* zinc-blende aluminium nitride: PET-OMAD-S (machine-learned potential) energy of formation -1.47 eV per atom [experiment: AlN (hexagonal, P63mc): formation enthalpy -318 kJ/mol (298.15 K)]
* BiSbI<sub>6</sub> (R3), 2D form, 1 layer: PBE+D3(BJ) energy of formation -0.66 eV per atom
* W<sub>4</sub>SnMo<sub>3</sub>S<sub>16</sub> (P-6m2): PBE+D3(BJ) energy of formation -0.77 eV per atom
* ordered InTe<sub>0.75</sub>S<sub>0.25</sub>, 2D form: r2SCAN meta-GGA energy of formation -0.50 eV per atom
* ordered Ta<sub>0.5</sub>Nb<sub>0.5</sub>Sb (Imm2): DFT (PBE) energy of formation -0.05 eV per atom
* NaBaBi (P-62m): DFT (PBEsol) energy of formation -0.80 eV per atom
* ordered In<sub>0.2</sub>Al<sub>0.8</sub>P<sub>0.6</sub>As<sub>0.4</sub> (R3m): PET-OMat-S (machine-learned potential) energy of formation -0.47 eV per atom
* 1T-stannic sulfide, 2D form, 1 layer: MACE-MPA-0 (machine-learned potential) (remark: doubtful: it includes the strain energy of another functional's geometry) energy of formation -0.38 eV per atom
* Rb<sub>2</sub>Sn<sub>2</sub>O<sub>3</sub> (R-3m): PBE+D3(BJ) energy of formation -1.49 eV per atom
* Sc3Al (Pm-3m): MS2 (remark: doubtful: it includes the strain energy of another functional's geometry) energy of formation -0.24 eV per atom
* ordered In<sub>0.5</sub>Ga<sub>0.5</sub>Se (R3m), 2D form, 1 layer: DFT (PBEsol) (remark: doubtful: it includes the strain energy of another functional's geometry) energy of formation -0.49 eV per atom
* TiB (titanium monoboride) (Pnma): DFT (PBE) (remark: doubtful: it includes the strain energy of another functional's geometry) energy of formation -0.83 eV per atom [experiment: formation enthalpy -160.2 kJ/mol (orthorhombic, 298 K)]
* SnSi<sub>3</sub>Ge<sub>3</sub>C (Cm): DFT (PBE) (remark: doubtful: it includes the strain energy of another functional's geometry) energy of formation 0.39 eV per atom
* rock-salt strontium monoxide (Fm-3m): WC energy of formation -2.83 eV per atom [experiment: formation enthalpy -592 kJ/mol (298 K)]
* HfPtSi<sub>2</sub> (Pmn2<sub>1</sub>): MACE-MPA-0 (machine-learned potential) energy of formation -0.60 eV per atom
* Ti<sub>2</sub>NbCN<sub>2</sub> (P-3m1): PET-OMat-S (machine-learned potential) energy of formation -1.23 eV per atom
* PdNiGe<sub>2</sub> (Pmn2<sub>1</sub>): DFT (PBE) energy of formation -0.34 eV per atom
* ordered Sn<sub>0.5</sub>Ge<sub>0.5</sub> (P3m1): DFT (PBEsol) energy of formation 0.08 eV per atom
* Ni<sub>6</sub>Cd<sub>2</sub>HgPb<sub>3</sub> (P-6m2): DFT (PBE) energy of formation 0.05 eV per atom
* BiSbBr<sub>6</sub> (C2): MS2 (remark: doubtful: it includes the strain energy of another functional's geometry) energy of formation -0.76 eV per atom
* HfTa<sub>2</sub>C<sub>3</sub> (Immm): DFT (PBE) energy of formation -0.79 eV per atom
* NbWS2Se2 (Cm): DFT-LDA (remark: doubtful: it includes the strain energy of another functional's geometry) energy of formation -0.95 eV per atom
* ordered Pb<sub>5</sub>Zn<sub>0.5</sub>Cd<sub>0.5</sub>Te<sub>6</sub> (C2/m): MACE-MPA-0 (machine-learned potential) energy of formation -0.38 eV per atom
* ordered Sc<sub>0.6</sub>In<sub>0.4</sub>N (C2/m): DFT (PBE) energy of formation -0.98 eV per atom